Computed values

HSE run on Au2AgCuIn2 (P-4m2) finished: lowest optical phonon at the zone centre (negative if imaginary) = 52.33 cm⁻¹
HSE run on Ba6SrCa2Zn3 (Cmm2), -1.5% biaxial strain in the (001) plane finished: volume = 45.0 Å³ per atom
GGA-PBEsol run on Cs2SrF4 (I4/mmm), at a pressure of 2 GPa (remark: without LO-TO splitting) finished: top optical phonon = 404 cm⁻¹
rVV10+U run on defect chalcopyrite manganese thiogallate, +3% biaxial strain in (001), no Poisson relaxation finished: largest spin moment on one atom = 4.544 μB
HSE run on NaMg2AlSe4 (I-42m), in the unit cell of NaMg2AlS4 finished: calculated smallest direct gap = 4.007 eV
HSEsol run on Ca3PN3 (P4/mmm) finished: elastic constant C33 = 191.8 GPa, elastic constant C44 = 68.08 GPa, Poisson's ratio (Hill average) = 0.198, longitudinal speed of sound in a polycrystal = 7.324 km/s, transverse speed of sound in a polycrystal = 4.492 km/s, elastic Debye temperature = 598.7 K
GGA-PBEsol run on Mg6TeS5 (Pm) finished: mean electron mass = 0.24 electron masses
SOGGA run on Ge5S2SeTe2 (C2/m) (remark: doubtful: the gap is so narrow that the bands may be crossed or inverted) finished: calculated band gap = 0.08 eV
vdW-DF-C09 run on Ag2CdGeSeTe3 (Cm), +2% uniaxial strain along [100], other dimensions held finished: energy relative to the unstrained cell = 2.155 meV/atom, uniaxial stress, positive in tension = 1.038 GPa
GGA-PBEsol run on BaLi3 (Pmmm), in the unit cell of BaMg3 finished: mean distance to the nearest neighbour = 3.202 Å, mean distance from the Li site to its first shell of neighbours = 3.388 Å
HSE run on MnAlPb (I4mm) (remark: doubtful: it relaxed to a cell whose proportions differ from the given one's by over 8%) finished: calculated band gap = 0.00 eV
PET-OMat-S (machine-learned potential) run on HP3-silicon disulfide, biaxial ε_∥ = +0.8%, (001) plane finished: lowest optical phonon at the zone centre (negative if imaginary) = 106.6 cm⁻¹, mean lattice thermal conductivity at 300 K = 12.01 W/(m K), lattice thermal conductivity across the c axis at 300 K = 11.59 W/(m K), lattice thermal conductivity along the c axis at 300 K = 12.85 W/(m K), mean lattice thermal conductivity at 300 K with a single isotope of each element = 12.18 W/(m K)